[PET-MAD-S 1.6 (machine-learned potential)] Nb1 Ru3 Ta2 (P4/mmm, #123): arithmetic mean of the Voigt and Reuss shear moduli = 48.54 GPa, Young's modulus E in the Hill approximation = 134.4 GPa, elastic tensor component C11 = 298.6 GPa, elastic tensor component C12 = 134.8 GPa, elastic tensor component C13 = 164.2 GPa, elastic tensor component C33 = 233.0 GPa
[MEAM (force field)] L12 CrNi3: arithmetic mean of the Voigt and Reuss shear moduli = 78.41 GPa, Young's modulus E in the Hill approximation = 206.6 GPa, elastic tensor component C11 = 248.4 GPa, elastic tensor component C12 = 159.2 GPa, elastic tensor component C44 = 114.3 GPa, Poisson's ratio (Voigt–Reuss–Hill average) = 0.318
[SevenNet-l3i5 (machine-learned potential)] Hf2 O8 Si1 Sn1 (Imm2, #44): arithmetic mean of the Voigt and Reuss shear moduli = 93.10 GPa, Young's modulus E in the Hill approximation = 242.2 GPa, frequency of the highest optical mode at Γ in the computed cell = 808.2 1/cm, Sn3SiO8–Hf3SiO8 mixing energy (Immm endmembers as reference) = 17.23 meV atom⁻¹, Poisson's ratio (Voigt–Reuss–Hill average) = 0.300, aggregate compressional wave velocity VP = 6.548 km/s
[MACE-MPA-0 (machine-learned potential)] Hf1 Ru6 Zn1 (P-6m2, #187): arithmetic mean of the Voigt and Reuss shear moduli = 58.08 GPa, Young's modulus E in the Hill approximation = 158.8 GPa, elastic tensor component C11 = 250.8 GPa, elastic tensor component C12 = 158.2 GPa, elastic tensor component C13 = 155.1 GPa, elastic tensor component C33 = 383.5 GPa
[PET-OMat-S (machine-learned potential)] La2PtAs2 (P63/mmc): arithmetic mean of the Voigt and Reuss shear moduli = 37.49 GPa, Young's modulus E in the Hill approximation = 97.89 GPa, elastic tensor component C11 = 146.7 GPa, elastic tensor component C12 = 76.83 GPa, elastic tensor component C13 = 52.70 GPa, elastic tensor component C33 = 111.8 GPa
[PET-OMat-S (machine-learned potential)] Cu3 Ga3 Hf1 Ti2 (Amm2, #38): arithmetic mean of the Voigt and Reuss shear moduli = 61.77 GPa, Young's modulus E in the Hill approximation = 158.8 GPa, frequency of the highest optical mode at Γ in the computed cell = 255.8 1/cm, HfCuGa–TiCuGa mixing energy (P-62m endmembers as reference) = 3.744 meV atom⁻¹, Poisson's ratio (Voigt–Reuss–Hill average) = 0.285, aggregate compressional wave velocity VP = 5.021 km/s
[PET-OMAD-S (machine-learned potential)] Mg4Pd6SnPb (C2/m): arithmetic mean of the Voigt and Reuss shear moduli = 30.07 GPa, Young's modulus E in the Hill approximation = 82.41 GPa, frequency of the highest optical mode at Γ in the computed cell = 273.2 1/cm, Mg2Pd3Sn–Mg2Pd3Pb mixing energy (P-3m1 endmembers as reference) = 0.056 meV atom⁻¹, Poisson's ratio (Voigt–Reuss–Hill average) = 0.370, aggregate compressional wave velocity VP = 4.044 km/s
[PET-MAD-S 1.6 (machine-learned potential)] Mo1 N7 Ti4 Zr2 (C2/m, #12): arithmetic mean of the Voigt and Reuss shear moduli = 125.7 GPa, Young's modulus E in the Hill approximation = 322.0 GPa, Poisson's ratio (Voigt–Reuss–Hill average) = 0.281, aggregate compressional wave velocity VP = 7.980 km/s, polycrystalline transverse sound velocity = 4.405 km/s, θD^el = 669.5 K
[MACE-MPA-0 (machine-learned potential)] Ag2 Ge1 Hg1 Se3 Te1 (Cm, #8): arithmetic mean of the Voigt and Reuss shear moduli = 11.29 GPa, Young's modulus E in the Hill approximation = 30.77 GPa, Poisson's ratio (Voigt–Reuss–Hill average) = 0.363, aggregate compressional wave velocity VP = 2.931 km/s, polycrystalline transverse sound velocity = 1.360 km/s, θD^el = 148.4 K
[MACE-MPA-0 (machine-learned potential)] Sc5Pd4Al (P4/mmm): arithmetic mean of the Voigt and Reuss shear moduli = 35.19 GPa, Young's modulus E in the Hill approximation = 93.41 GPa, elastic tensor component C11 = 130.4 GPa, elastic tensor component C12 = 77.43 GPa, elastic tensor component C13 = 74.21 GPa, elastic tensor component C33 = 104.5 GPa
[PET-OMAD-S (machine-learned potential)] La2 Sb2 Y1 (P4/mbm, #127): arithmetic mean of the Voigt and Reuss shear moduli = 23.73 GPa, Young's modulus E in the Hill approximation = 62.32 GPa, elastic tensor component C11 = 76.99 GPa, elastic tensor component C12 = 42.74 GPa, elastic tensor component C13 = 47.05 GPa, elastic tensor component C33 = 72.50 GPa
[MACE-MPA-0 (machine-learned potential)] La4Sb3Bi (I4/mmm): arithmetic mean of the Voigt and Reuss shear moduli = 30.98 GPa, Young's modulus E in the Hill approximation = 76.85 GPa, elastic tensor component C11 = 117.7 GPa, elastic tensor component C12 = 15.00 GPa, elastic tensor component C13 = 15.13 GPa, elastic tensor component C33 = 117.8 GPa
[EAM (force field)] Ag5Cu3 (I4mm): arithmetic mean of the Voigt and Reuss shear moduli = 40.66 GPa, Young's modulus E in the Hill approximation = 110.3 GPa, elastic tensor component C11 = 163.1 GPa, elastic tensor component C12 = 119.7 GPa, elastic tensor component C13 = 111.2 GPa, elastic tensor component C33 = 151.2 GPa
[PET-OMAD-S (machine-learned potential)] Al6 Cu3 Ir1 (P3m1, #156): arithmetic mean of the Voigt and Reuss shear moduli = 64.63 GPa, Young's modulus E in the Hill approximation = 163.7 GPa, elastic tensor component C11 = 199.9 GPa, elastic tensor component C12 = 83.93 GPa, elastic tensor component C13 = 54.38 GPa, elastic tensor component C33 = 266.9 GPa
[N12] Ag1 In1 Mg1 Se3 (Cm, #8): arithmetic mean of the Voigt and Reuss shear moduli = 15.15 GPa, Young's modulus E in the Hill approximation = 41.05 GPa, Poisson's ratio (Voigt–Reuss–Hill average) = 0.354, aggregate compressional wave velocity VP = 3.683 km/s, polycrystalline transverse sound velocity = 1.749 km/s, θD^el = 195.2 K
[SevenNet-0 (machine-learned potential)] wolframite-type MgMoO4 (P2/c): arithmetic mean of the Voigt and Reuss shear moduli = 39.79 GPa, Young's modulus E in the Hill approximation = 107.5 GPa, Poisson's ratio (Voigt–Reuss–Hill average) = 0.350